Calculated properties

With r2SCAN+SOC, we obtain for the (001) surface plane of Nb6Mo5Al intermetallic in Immm, #71 (20.3 Å film) an E_vac − EF of 4.77 eV. Calculations on the (110) surface plane of Ti2MoAu intermetallic in Fm-3m, #225 (8.9 Å film) with HISS yield an E_vac − EF of 4.66 eV.